| crystal | case | method | remark | C_Q (e²qQ/h) of ¹⁷O [MHz] |
|---|---|---|---|---|
| a-InGaZnO4 (cooling rate 3 K/ps) | O atom (bonded to 1 In, 1 Ga and 1 Zn at 1.84 to 2.19 Å), defect-free, quenched sample 1 | LAK on r2SCAN geometries | such values missed their lab check; a learned potential made the glass | -2.36 |